With rMS-RPBEl, we obtain for LuCsS2 in P63/mmc, No. 194 an average volume per atom of 29 Å3/atom. With GGA-PBEsol, we obtain for InPbCsCl6 in P312, No. 149 an average volume per atom of 36 Å3/atom. Calculations on PtIrO4 in Cmmm, No. 65 with r2SCAN-L yield an average volume per atom of 11 Å3/atom. With HSEsol, we obtain for CuLiAuPSe4 in I-4, No. 82 an average volume per atom of 22 Å3/atom.